Simulation summary

| formula | system | method | remark | result |
|---|---|---|---|---|
| Ge(111), with one H on each top Ge atom | etch step (*Ge)3GeH + N2O(g) → (*Ge)2GeH-O-*Ge + N2(g) (N2O inserting O into the Ge-Ge back bond), 1.25 nm² cell | transition-state theory on HSE06-D3(BJ)//r²SCAN+rVV10 with a ωB97M-V cluster correction | r2SCAN+rVV10 missed its lab check on barriers; a lower path may exist | log10 reaction rate (s⁻¹ per free site, from gas, 1 Torr, 25 °C) -36.0; log10 reaction rate (s⁻¹ per free site, from gas, 1 Torr, 250 °C) -18.9; log10 reaction rate (s⁻¹ per free site, from gas, 1 Torr, 600 °C) -9.7; log10 of the forward rate constant (s⁻¹) at 25 °C, starting from the adsorbed reactant -28.9; log10 of the forward rate constant (s⁻¹) at 250 °C, starting from the adsorbed reactant -11.1 |
| a-SiO2 with 4.1 F atoms/nm² | etch step (*O)SiF3 + ClF3(g) → *OClF2 + SiF4(g) (ClF3 breaking the last Si-O back bond; once the site has reacted with 2 HF), reaction site: Si, initial bonds to F: 1.56, 1.57 and 1.57 Å, to O: 1.60 Å, bond broken: 1.60 Å, cell area: 1.45 nm² | transition-state theory on RPBE//r²SCAN+rVV10 | r2SCAN+rVV10 missed its lab check on barriers; a lower path may exist; one patch of a glass that a learned potential made; one site of one small amorphous model; the surface is metastable, as it has a lower form | log10 reaction rate (s⁻¹ per free site, from gas, 1 Torr, 25 °C) -37.8; log10 reaction rate (s⁻¹ per free site, from gas, 1 Torr, 250 °C) -21.8; log10 reaction rate (s⁻¹ per free site, from gas, 1 Torr, 600 °C) -13.1; log10 of the forward rate constant (s⁻¹) at 25 °C, starting from the adsorbed reactant -27.4 |
| monoclinic HfO2(-111) ALD starting surface with 2.3 terminal hydroxyls and 2.3 bridging hydroxyls (OH) per nm² | reaction Cr(CO)6 → Cr(CO)5* + CO (neutral ligand's displacement), 1.31 nm² slab cell | transition-state theory on r²SCAN+rVV10 | not checked against measurements; the barrier may be largely the molecule's release from another site | base-10 logarithm of the per-site rate (s⁻¹, per free site) of barrier crossing from the gas at 1 Torr and 100 °C -8.1; base-10 logarithm of the per-site rate (s⁻¹, per free site) of barrier crossing from the gas at 1 Torr and 200 °C -6.1; base-10 logarithm of the per-site rate (s⁻¹, per free site) of barrier crossing from the gas at 1 Torr and 300 °C -4.8; base-10 logarithm of the per-site rate (s⁻¹, per free site) of barrier crossing from the gas at 1 Torr and 400 °C -3.8 |
| dimer-reconstructed diamond(100)-(2×1) capped with one H per dimer atom | etch step (*C)2(*CH)CH + HF(g) → (*C)2(*CH)CF + H2(g) (HF replacing H), periodic slab with a lateral area of 1.01 nm² | transition-state theory on HSE06-D3(BJ)//r²SCAN+rVV10 with a ωB97M-V cluster correction | r2SCAN+rVV10 missed its lab check on barriers | log10 reaction rate (s⁻¹ per free site, from gas, 1 Torr, 25 °C) -62.6; log10 reaction rate (s⁻¹ per free site, from gas, 1 Torr, 250 °C) -34.1; log10 reaction rate (s⁻¹ per free site, from gas, 1 Torr, 600 °C) -18.7; log10 of the forward rate constant (s⁻¹) at 25 °C, starting from the adsorbed reactant -56.3 |
| clean (-111) facet of m-ZrO2 | ligand transfer O* + CF4 → O-CF3* + F*, which hands F to a top Zr atom (originally bonded to 6 O), lateral cell area of 1.33 nm² | transition-state theory on RPBE//r²SCAN+rVV10 | not checked against measurements | log10 of the rate per empty site in s⁻¹ for gas-phase reactant at 1 Torr crossing the barrier at 150 °C -26.0; log10 of the rate per empty site in s⁻¹ for gas-phase reactant at 1 Torr crossing the barrier at 250 °C -20.6; log10 of the rate per empty site in s⁻¹ for gas-phase reactant at 1 Torr crossing the barrier at 350 °C -16.9 |
| clean InP(110) slab | etch step CHF3(g) → CHF2 (on 1 P) + F (on 1 In) (CHF3 breaking its C-F bond), lateral cell area of 1.47 nm² | transition-state theory on RPBE//r²SCAN+rVV10 | not checked against measurements | log10 of the rate per empty site in s⁻¹ for gas-phase reactant at 1 Torr crossing the barrier at 25 °C -25.2; log10 of the rate per empty site in s⁻¹ for gas-phase reactant at 1 Torr crossing the barrier at 250 °C -13.6; log10 of the rate per empty site in s⁻¹ for gas-phase reactant at 1 Torr crossing the barrier at 600 °C -7.2 |
| bare anatase TiO2(101) | etch step NF3(g) → F (on 1 Ti) + F (on 2 Ti) + NF (on 1 O), which frees NOF, with the surface's Ti-O and Ti-O parted (NF3 breaking its N-F bond), lateral cell area of 1.16 nm² | transition-state theory on ωB97M-V//r²SCAN+rVV10 | not checked against measurements | log10 of the rate per empty site in s⁻¹ for gas-phase reactant at 1 Torr crossing the barrier at 25 °C -11.8; log10 of the rate per empty site in s⁻¹ for gas-phase reactant at 1 Torr crossing the barrier at 250 °C -6.0; log10 of the rate per empty site in s⁻¹ for gas-phase reactant at 1 Torr crossing the barrier at 600 °C -2.7; base-10 logarithm of the forward rate constant in s⁻¹ at 25 °C, with the adsorbed state as the initial state -7.1; base-10 logarithm of the forward rate constant in s⁻¹ at 250 °C, with the adsorbed state as the initial state 1.2; base-10 logarithm of the forward rate constant in s⁻¹ at 600 °C, with the adsorbed state as the initial state 5.7 |
| hydroxylated wurtzite ZnO(10-10), with 3.0 terminal OH, 3.0 bridging OH and 3.0 H2O per nm² | reaction O-H* + GaMe3 → O-GaMe2* + CH4 (first ligand exchange), 1.34 nm² cell | transition-state theory on HSE06-D3(BJ)//r²SCAN+rVV10 | r2SCAN+rVV10 missed its lab check on barriers | base-10 logarithm of the per-site rate (s⁻¹, per free site) of barrier crossing from the gas at 1 Torr and 100 °C 3.4; base-10 logarithm of the per-site rate (s⁻¹, per free site) of barrier crossing from the gas at 1 Torr and 200 °C 2.7; base-10 logarithm of the per-site rate (s⁻¹, per free site) of barrier crossing from the gas at 1 Torr and 300 °C 2.3; base-10 logarithm of the per-site rate (s⁻¹, per free site) of barrier crossing from the gas at 1 Torr and 400 °C 2.0; base-10 logarithm of the rate constant (s⁻¹) at 100 °C, with the adsorbed state as the initial state 3.9; base-10 logarithm of the rate constant (s⁻¹) at 200 °C, with the adsorbed state as the initial state 5.8 |
| I-terminated Si(100)-(2×1), one I per dimer atom | etch step (*Si)2(*SiI)SiI + Br(g) → (*Si)2SiIBr + *SiI• (Br• breaking the Si-Si dimer bond), lateral cell area of 1.18 nm² | transition-state theory on HSE06-D3(BJ)//r²SCAN+rVV10 with a ωB97M-V cluster correction | r2SCAN+rVV10 missed its lab check on barriers; includes the strain of a crowded layer; semilocal DFT tends to lower or remove radicals' barriers; without the halogen atom's spin-orbit coupling | log10 of the rate per empty site in s⁻¹ for gas-phase reactant at 1 Torr crossing the barrier at 25 °C -4.8; log10 of the rate per empty site in s⁻¹ for gas-phase reactant at 1 Torr crossing the barrier at 250 °C -1.3; log10 of the rate per empty site in s⁻¹ for gas-phase reactant at 1 Torr crossing the barrier at 600 °C 0.6 |
| β-Si3N4(0001) with 6.0 Si-H and 6.0 NH per nm² | etch step (*N)2(*NH)SiH + HCl(g) → (*N)2(*NH)SiCl + H2(g) (HCl replacing H), 1.50 nm² cell | transition-state theory on r²SCAN+rVV10 | this method missed its lab check on barriers | log10 reaction rate (s⁻¹ per free site, from gas, 1 Torr, 25 °C) -16.8; log10 reaction rate (s⁻¹ per free site, from gas, 1 Torr, 250 °C) -8.4; log10 reaction rate (s⁻¹ per free site, from gas, 1 Torr, 600 °C) -3.8; log10 of the forward rate constant (s⁻¹) at 25 °C, starting from the adsorbed reactant -12.4; log10 of the forward rate constant (s⁻¹) at 250 °C, starting from the adsorbed reactant -1.8; log10 of the forward rate constant (s⁻¹) at 600 °C, starting from the adsorbed reactant 3.9 |
| hydroxylated hexagonal La2O3(0001), with 10.0 OH per nm² | reaction O-Ta(NMe2)4* + H2O → O-Ta(NMe2)3(OH)* + HNMe2 (co-reactant's ligand exchange; following O-H* + Ta(NMe2)5 → O-Ta(NMe2)4* + HNMe2; the grafted Ta is bonded to one O of the surface), 1.20 nm² cell | transition-state theory on HSE06-D3(BJ)//r²SCAN+rVV10 | r2SCAN+rVV10 missed its lab check on barriers; a higher saddle may lie on the way; the barrier may be largely the molecule's release from another site | base-10 logarithm of the per-site rate (s⁻¹, per free site) of barrier crossing from the gas at 1 Torr and 100 °C 0.7; base-10 logarithm of the per-site rate (s⁻¹, per free site) of barrier crossing from the gas at 1 Torr and 200 °C 1.0; base-10 logarithm of the per-site rate (s⁻¹, per free site) of barrier crossing from the gas at 1 Torr and 300 °C 1.2; base-10 logarithm of the per-site rate (s⁻¹, per free site) of barrier crossing from the gas at 1 Torr and 400 °C 1.4; base-10 logarithm of the rate constant (s⁻¹) at 100 °C, with the adsorbed state as the initial state 0.9; base-10 logarithm of the rate constant (s⁻¹) at 200 °C, with the adsorbed state as the initial state 3.5 |
| clean AlN(0001)-(2×2) surface with Al adatoms | reaction PH3(g) → PH2* + H* (dissociative adsorption; PH2 goes to the Al rest atom and H to the Al adatom) at an adatom and the nearest rest atom (bare Al and bare Al), periodic cell with a 1.00 nm² cross section | transition-state theory on RPBE//r²SCAN+rVV10 | r2SCAN+rVV10 missed its lab check on barriers; a lower path may exist; one fragment hasn't reached its own site | log10 reaction rate (s⁻¹ per free site, from the gas, 1 Torr, 1350 °C) 2.5; log10 reaction rate (s⁻¹ per free site, from the gas, 1 Torr, 1600 °C) 2.6; log_10 k(1100 °C) for barrier crossing by the adsorbed reactant (k in s⁻¹) 11.2; log_10 k(1350 °C) for barrier crossing by the adsorbed reactant (k in s⁻¹) 11.5; log_10 k(1600 °C) for barrier crossing by the adsorbed reactant (k in s⁻¹) 11.8 |
| fluorinated alpha-Al2O3(0001), 10.2 F/nm² | ligand transfer F* + HI → I* + HF, which hands I to a top Al atom (originally bonded to 2 O and 2 F), lateral cell area of 1.37 nm² | transition-state theory on rev-vdW-DF2//r²SCAN+rVV10 | r2SCAN+rVV10 missed its lab check on barriers; a lower path may exist; the products lie above the transition state; the starting site has a lower form | log10 of the rate per empty site in s⁻¹ for gas-phase reactant at 1 Torr crossing the barrier at 150 °C -0.1; log10 of the rate per empty site in s⁻¹ for gas-phase reactant at 1 Torr crossing the barrier at 250 °C 0.4; log10 of the rate per empty site in s⁻¹ for gas-phase reactant at 1 Torr crossing the barrier at 350 °C 0.8; base-10 logarithm of the forward rate constant in s⁻¹ at 150 °C, with the adsorbed state as the initial state 7.7; base-10 logarithm of the forward rate constant in s⁻¹ at 250 °C, with the adsorbed state as the initial state 8.6; base-10 logarithm of the forward rate constant in s⁻¹ at 350 °C, with the adsorbed state as the initial state 9.2 |
| adsorbate-free Ge(001)-(2×1) | reaction SiH4(g) → SiH3* + H* (dissociative adsorption; SiH3 goes to the Ge atom and H to the B atom) at the two atoms of one dimer (bare Ge and bare B), 2.56 nm² slab cell | transition-state theory on rev-vdW-DF2//r²SCAN+rVV10 | r2SCAN+rVV10 missed its lab check on barriers; a higher saddle may lie on the way; the saddle covers only a later part of the step | base-10 logarithm of the per-site rate (s⁻¹, per free site) of barrier crossing from the gas at 1 Torr and 400 °C 4.8; base-10 logarithm of the per-site rate (s⁻¹, per free site) of barrier crossing from the gas at 1 Torr and 500 °C 4.5 |
| otherwise H-passivated 3C-SiC(001)-2×1 | reaction H(g) + Cl* → HCl(g) (abstraction by a radical) at a surface Si atom, H* on an Si next to the site, 1.52 nm² cell | transition-state theory on RPBE//r²SCAN+rVV10 | r2SCAN+rVV10 missed its lab check on barriers | base-10 logarithm of the per-site rate (s⁻¹, per free site) of barrier crossing from the gas at 1 Torr and 1100 °C 4.6; base-10 logarithm of the per-site rate (s⁻¹, per free site) of barrier crossing from the gas at 1 Torr and 1350 °C 4.8; base-10 logarithm of the per-site rate (s⁻¹, per free site) of barrier crossing from the gas at 1 Torr and 1600 °C 4.9 |
| θ-TaN(0001), with a full layer of NH in the places of the next N | reaction N-TaCl4* + H → N-TaCl3* + HCl (ligand's removal by a hydrogen atom; following N-H* + TaCl5 → N-TaCl4* + HCl; the grafted Ta is bonded to one N of the surface), 0.89 nm² slab cell | transition-state theory on RPBE//r²SCAN+rVV10 | not checked against measurements; its electronic state is in doubt | base-10 logarithm of the per-site rate (s⁻¹, per free site) of barrier crossing from the gas at 1 Torr and 100 °C 2.8; base-10 logarithm of the per-site rate (s⁻¹, per free site) of barrier crossing from the gas at 1 Torr and 200 °C 3.4; base-10 logarithm of the per-site rate (s⁻¹, per free site) of barrier crossing from the gas at 1 Torr and 300 °C 3.7; base-10 logarithm of the per-site rate (s⁻¹, per free site) of barrier crossing from the gas at 1 Torr and 400 °C 4.0 |
| clean (111)B surface of InAs with 2×2 reconstruction | reaction Ga(CH3)3(g) → Ga(CH3)2* + CH3* (dissociative adsorption) at two atoms of one trimer (bare As and bare As), 1.92 nm² slab cell | transition-state theory on rev-vdW-DF2//r²SCAN+rVV10 | r2SCAN+rVV10 missed its lab check on barriers | base-10 logarithm of the per-site rate (s⁻¹, per free site) of barrier crossing from the gas at 1 Torr and 400 °C -7.3; base-10 logarithm of the per-site rate (s⁻¹, per free site) of barrier crossing from the gas at 1 Torr and 550 °C -5.9; base-10 logarithm of the per-site rate (s⁻¹, per free site) of barrier crossing from the gas at 1 Torr and 700 °C -4.8; base-10 logarithm of the rate constant (s⁻¹) at 400 °C, with the adsorbed state as the initial state 1.3; base-10 logarithm of the rate constant (s⁻¹) at 550 °C, with the adsorbed state as the initial state 3.3; base-10 logarithm of the rate constant (s⁻¹) at 700 °C, with the adsorbed state as the initial state 4.7 |
| hydroxylated β-Ga2O3(010) facet with 5.8 terminal OH and 5.8 bridging OH per square nanometre | reaction O-H* + SiH2Cl2 → O-SiH2Cl* + HCl (first ligand exchange), periodic cell with a 1.37 nm² cross section | transition-state theory on rev-vdW-DF2//r²SCAN+rVV10 | r2SCAN+rVV10 missed its lab check on barriers; a higher saddle may lie on the way; a lower path may exist; other bonds change too | log10 reaction rate (s⁻¹ per free site, from the gas, 1 Torr, 100 °C) 1.2; log10 reaction rate (s⁻¹ per free site, from the gas, 1 Torr, 200 °C) 1.1; log10 reaction rate (s⁻¹ per free site, from the gas, 1 Torr, 300 °C) 1.1; log10 reaction rate (s⁻¹ per free site, from the gas, 1 Torr, 400 °C) 1.1 |
| clean AlSb(110) | reaction SiH4(g) → SiH3* + H* (dissociative adsorption; SiH3 goes to the Sb atom and H to the Al atom) at two bonded surface atoms (bare Al and bare Sb), 1.61 nm² cell | transition-state theory on RPBE//r²SCAN+rVV10 | r2SCAN+rVV10 missed its lab check on barriers | base-10 logarithm of the per-site rate (s⁻¹, per free site) of barrier crossing from the gas at 1 Torr and 400 °C -5.5; base-10 logarithm of the per-site rate (s⁻¹, per free site) of barrier crossing from the gas at 1 Torr and 550 °C -3.9; base-10 logarithm of the per-site rate (s⁻¹, per free site) of barrier crossing from the gas at 1 Torr and 700 °C -2.7 |
| otherwise clean GaAs(111)A-2×2 | reaction AsH3(g) + Cl* → AsH2* + HCl(g) (exchange with a surface group; the molecule's H atom bonds to the surface group's Cl atom, and the rest of the molecule stays on the surface) at a surface Ga atom, a neighbouring As bears H, 1.66 nm² cell | transition-state theory on rev-vdW-DF2//r²SCAN+rVV10 | not checked against measurements; the products lie above the transition state | base-10 logarithm of the per-site rate (s⁻¹, per free site) of barrier crossing from the gas at 1 Torr and 400 °C -3.0; base-10 logarithm of the per-site rate (s⁻¹, per free site) of barrier crossing from the gas at 1 Torr and 550 °C -1.9; base-10 logarithm of the per-site rate (s⁻¹, per free site) of barrier crossing from the gas at 1 Torr and 700 °C -1.2; base-10 logarithm of the rate constant (s⁻¹) at 400 °C, with the adsorbed state as the initial state 4.0; base-10 logarithm of the rate constant (s⁻¹) at 550 °C, with the adsorbed state as the initial state 5.5; base-10 logarithm of the rate constant (s⁻¹) at 700 °C, with the adsorbed state as the initial state 6.5 |
| GaF3(01-12) at its fivefold site | ligand transfer F* + SiHCl(CH3)2 → H* + SiFCl(CH3)2, which hands H to a top Ga atom (originally bonded to 5 F), lateral cell area of 2.01 nm² | transition-state theory on ωB97M-V//r²SCAN+rVV10 | r2SCAN+rVV10 missed its lab check on barriers; a lower path may exist; the products lie above the transition state | log10 of the rate per empty site in s⁻¹ for gas-phase reactant at 1 Torr crossing the barrier at 150 °C 1.6; log10 of the rate per empty site in s⁻¹ for gas-phase reactant at 1 Torr crossing the barrier at 250 °C 1.2; log10 of the rate per empty site in s⁻¹ for gas-phase reactant at 1 Torr crossing the barrier at 350 °C 1.0; base-10 logarithm of the forward rate constant in s⁻¹ at 150 °C, with the adsorbed state as the initial state 1.8; base-10 logarithm of the forward rate constant in s⁻¹ at 250 °C, with the adsorbed state as the initial state 3.8; base-10 logarithm of the forward rate constant in s⁻¹ at 350 °C, with the adsorbed state as the initial state 5.1 |
| Si0.5Ge0.5(100)-2×1 with one H saturating the dangling bond of each dimer atom | etch step (*Ge)(*Si)(*SiH)GeH + HF(g) → (*Ge)(*Si)GeHF + *SiH2 (HF breaking the Ge-Si dimer bond), initial d(Ge–H) = 1.54 Å, d(Ge–Si) = 2.40 and 2.46 Å, d(Ge–Ge) = 2.44 Å at the reacting Ge, cleaved bond 2.46 Å, cell area 1.22 nm² | transition-state theory on rev-vdW-DF2//r²SCAN+rVV10 | r2SCAN+rVV10 missed its lab check on barriers; one random arrangement of the alloy | log10 reaction rate (s⁻¹ per free site, from gas, 1 Torr, 25 °C) -16.3; log10 reaction rate (s⁻¹ per free site, from gas, 1 Torr, 250 °C) -7.8; log10 reaction rate (s⁻¹ per free site, from gas, 1 Torr, 600 °C) -3.1; log10 of the forward rate constant (s⁻¹) at 25 °C, starting from the adsorbed reactant -10.1; log10 of the forward rate constant (s⁻¹) at 250 °C, starting from the adsorbed reactant -0.5 |